Calculated properties

* InGaZnO4 in the amorphous phase, In atom (bonded to 6 O; 2.72 Å from the defect) at an O vacancy holding one H (charge +1; as H on metal; the missing O was bonded to 3 In and 1 Ga; nearest metals In at 2.2 Å, Ga at 2.3 Å, In at 2.3 Å, In at 2.7 Å and Ga at 3.6 Å): LAK on r2SCAN geometries (remark: such values missed their lab check, which had only other elements; a learned potential made the glass) quadrupole coupling C_Q of ¹¹⁵In 223 MHz
* reaction of SiF3(OAs(OH)2) with H2O in water to yield As(OH)3 and SiF3(OH), undissociated molecules at 1 mol/L in pure water, no explicit solvent: r2SCAN-D4/SMD//B3LYP-D4 (remark: checked against only a few measurements) Gibbs energy of reaction at 25 °C -6.4 kJ/mol
* *AlBr2I → *AlBr2 + *I on Al3Ta(110) (Al-terminated): RPBE//rev-vdW-DF2 (remark: this method puts whole depositions too far uphill) reaction energy (each species adsorbed separately) 0.17 eV
* Al + P system (two neutral atoms in free space), lowest electronic state found, relative to the separate atoms: scalar-relativistic MP2 (remark: not checked against measurements) interaction energy (0.4 Å apart) 952.7 eV, interaction energy (0.45 Å apart) 736.7 eV, interaction energy (0.5 Å apart) 549.8 eV, interaction energy (0.6 Å apart) 308.1 eV, interaction energy (0.7 Å apart) 182.9 eV, interaction energy (0.8 Å apart) 114.9 eV
* H + Hf system (two neutral atoms in free space), lowest electronic state found, relative to the separate atoms: scalar-relativistic LDA (remark: not checked against measurements) interaction energy (0.07 Å apart) 7912.5 eV, interaction energy (0.1 Å apart) 4513.8 eV, interaction energy (0.125 Å apart) 3098.5 eV, interaction energy (0.15 Å apart) 2229.2 eV, interaction energy (0.2 Å apart) 1247.2 eV, interaction energy (0.25 Å apart) 754.2 eV
* NbNiP [Pnma], r2SCAN structure, axes b < a < c: GGA-PBEsol mean Fermi velocity 3.66 ×10⁵ m/s
* Ti adatom on free-standing monolayer 2H-MoS2: r2SCAN+rVV10 + SOC (remark: such values missed their lab check) transition level above valence band (+2/+1) 0.06 eV, transition level below conduction band (+2/+1) 1.67 eV, transition level relative to the vacuum level (+2/+1) -6.07 eV, transition level above valence band (+1/0) 0.54 eV, transition level below conduction band (+1/0) 1.19 eV, transition level relative to the vacuum level (+1/0) -5.59 eV
* [Co(C6H4NO2)(H2O)4]⁺ in aqueous solution, octahedral, quartet, ligand bound by 1 carboxyl O and 1 ring N; ligand, in any protonation state: picolinate: B3LYP-D4/C-PCM with no outer waters bond length from Co to the ligand's carboxyl O 2.068 Å, bond length from Co to the ligand's ring N 2.101 Å, shortest bond length from Co to water 2.134 Å, longest bond length from Co to water 2.153 Å
* CuAl [C2/m], Mg on Al's site, the 2d Al site, cell with β = 125°: r2SCAN meta-GGA relaxation volume (240-site supercell) 4.0 Å³, distance from the defect atom to the nearest Cu atom 2.44 Å, Bader charge of the Mg defect atom 1.57 e
* bare Mo(110) versus methylated amorphous SiO2 (a model of SiOCH), with 2.8 Si-CH3 and 1.4 OH per nm², initial uptake of bis(tert-butylimido)bis(dimethylamido)molybdenum with no inhibitor, precursor at 10 Pa: transition-state theory on r2SCAN+rVV10 (no better than guessing on published processes) (remark: this method missed its lab check on sticking probabilities; first steps on ideal surfaces, not a film's selectivity; one patch of a glass that a learned potential made; the slab may have a lower form; this approach missed its lab check on selectivity; uptake on Mo(110) may be too high) log10 of the uptake rate on Mo(110) over that on SiOCH (150 °C) 0.0, log10 of the uptake rate on Mo(110) over that on SiOCH (250 °C) 0.2, log10 of the uptake rate on Mo(110) over that on SiOCH (350 °C) 1.1
* a free-standing (100) film of 6 cation layers cut from β (C2/m) Ga2O3, indexed on a 12.2 × 3.0 × 5.8 Å cell, 2×1 cell, with 4 HF taken up on each face per 35 Å² cell: r2SCAN+rVV10 (remark: the same calculation in HSE06 missed its lab check; some molecules are loosely bound and turn easily; sensitive to the arrangement of H; the k-mesh can miss a band edge) ionisation energy (from the bulk band edge, mean of both faces) 8.34 eV
* gaseous AsOCl3, name: trichlorooxoarsenic: ωB97M-V without VV10//ωB97X-D3(BJ) (remark: not checked against measurements) mean static electronic polarizability 11.3 Å³
* F-terminated amorphous Al2O3 (7.2 F nm⁻²), C atom (bonded to O and Co; C-O 1.18 Å, C-Co 1.67 Å) of intact adsorbed CoCp(CO)2, coverage 0.90 per nm²: r2SCAN ΔSCF on r2SCAN+rVV10 geometries (remark: not checked against measurements; one small patch, and a learned potential made the glass; the surface is metastable, as it has a lower form; a bond of the surface opens) core-level C 1s binding-energy shift (relative to C bonded to O and Co in gaseous CoCp(CO)2) 0.65 eV, initial-state part of the C 1s shift (relative to C bonded to O and Co in gaseous CoCp(CO)2) 1.85 eV, final-state (screening) part of the C 1s shift (relative to C bonded to O and Co in gaseous CoCp(CO)2) -1.20 eV
* otherwise H-passivated (110) surface of Ge, band of the symmetric Si-H stretch of SiH3 bonded to Ge (one mode per cell) at the reacting site after the step SiH4(g) → SiH3* + H* (at two bonded surface atoms (bare Ge and bare Ge)), 1.4 nm² cell: GGA-PBEsol (remark: the product may have lower forms) harmonic wavenumber 2121 cm-1
* solution-phase equilibrium [MoO2(OH)(H2O)3]⁺ ⇄ [MoO2(OH)2(H2O)] + H⁺ + H2O (solvent: water): r2SCAN-D4/SMD//B3LYP-D4 with 12 explicit outer waters (remark: the same calculation in ωB97M-V/SMD missed its lab check; the method's mean absolute error on like measurements is 2.6 log units) pKa at 25 °C 2.1
* silicon (Si), substitutional calcium dopant (Ca_Si): r2SCAN meta-GGA unpaired electrons (charge +2) 0.0, unpaired electrons (charge +1) 1, unpaired electrons (charge 0) 0.0, unpaired electrons (charge -1) 1, unpaired electrons (charge -2) 0.0, local moment on the Ca atom (charge +1, in its PAW sphere) 0.06 μB
* Ni + Hf system (two neutral atoms in free space), lowest electronic state found, relative to the separate atoms: scalar-relativistic Hartree-Fock (remark: not checked against measurements; lacks spin-orbit coupling, which matters here) interaction energy (1 Å apart) 133.7 eV, interaction energy (1.1 Å apart) 81.58 eV, interaction energy (1.2 Å apart) 50.55 eV, interaction energy (1.3 Å apart) 32.04 eV, interaction energy (1.4 Å apart) 21.12 eV, interaction energy (1.5 Å apart) 14.51 eV
* O-vacancy defect near the interface between HfO2 and Si(001), 3.8 Å into the amorphous HfO2 from interface 1, the upper (001) face of Si against HfO2, at a site bonded to 4 Hf, Fermi level at the VBM of Si, against O2 molecules: HISS (remark: one site in one model; not converged with the cell's size; a lower structure may be missing; not checked against measurements) formation energy (charge +2) 2.03 eV
* α-cristobalite SiO2(101) with 4.9 Si-CH3 per nm², etch step (*O)3Si(CH3) + H2O(g) → (*O)2Si(CH3)(OH) + *OH (H2O breaking the Si-O back bond), 1.63 nm² cell: r2SCAN+rVV10 (remark: not checked against measurements) adsorption energy before reaction (negative if bound) -0.41 eV, reaction energy (from the separated reactants to the product) 1.00 eV, reaction energy (from the separated reactants to the product, at the best site found) -0.10 eV
* DB_Si (Ge2Si back-bond configuration) near the Si0.75Ge0.25(001)/SiO2/HfO2 interface (Si0.75Ge0.25 at the in-plane lattice constant of Si), 0.6 Å into the Si0.75Ge0.25 from interface 4, the lower (001) face of Si0.75Ge0.25 against SiO2, total charge -1, reaction: Si-H + H in a bond of the channel → bare Si + H2: HSE06 hybrid DFT (remark: one path at one site in one model; the bonds that change differ from those named; this method missed its lab check) energy of the initial state relative to the neutral dangling bond alone, H2 in the gas and an electron at the conduction edge of Si0.75Ge0.25 -0.74 eV, energy of the transition state relative to the neutral dangling bond alone, H2 in the gas and an electron at the conduction edge of Si0.75Ge0.25 0.33 eV, energy of the final state relative to the neutral dangling bond alone, H2 in the gas and an electron at the conduction edge of Si0.75Ge0.25 -0.05 eV
* one Cs atom on free-standing monolayer h-BN with a six-atom hole (one ring) whose 6 rim atoms each carry one H, at the transition state for passing through: r2SCAN+rVV10 distance from the sheet's mid-plane 0.12 Å, Bader charge of Cs 0.75 e, Hirshfeld moment of Cs 0.17 μB, net spin moment 1 μB, shortest Cs-H distance 2.50 Å, shortest Cs-B distance 2.94 Å
* beta-Si3N4 (0001) (clean surface), Al atom (bonded to 3 N of the surface) of reacted AlCl3 (split into Al (on N) and 3 × Cl (on Si)), coverage 0.67 per nm²: r2SCAN ΔSCF on r2SCAN+rVV10 geometries (remark: its lab check passed, but had no case like this; the surface is metastable, as it has a lower form; its calibration, in a metal, may not carry over; other products may be lower) core-level Al 2p3/2 binding energy (from the vacuum level of the adsorbate-free surface, calibrated to one measured line) 80.71 eV
* polar Pca2₁ orthorhombic Hf0.5Zr0.5O2, (001) film at -1% biaxial strain, one quasi-random Hf16Zr16O64 cell, single domain, axis 1 the long one and 3 along the polarization as counted from fluorite: DFT-LDA (remark: not checked against measurements) elastic constant C44 93 GPa, elastic constant C55 103 GPa, elastic constant C66 147 GPa
* RuAl [Pm-3m], step along [001] on the (110) surface, unreconstructed, one layer high, from the vicinal (430) surface with terraces 14.7 Å wide, second lowest-energy edge termination in PBEsol at midway chemical potentials, whose least coordinated atom is Ru with 8 neighbours, with 0.5 fewer Al atoms per period than the crystal and its terraces would have, mean over the Ru atoms with 10 neighbours within 3.09 Å: GGA-PBEsol outward displacement from the bulk site (normal to the vicinal surface) -0.03 Å, mean change in its bond lengths from the bulk -0.1 %, centre of its occupied d states (relative to the Fermi level) -1.81 eV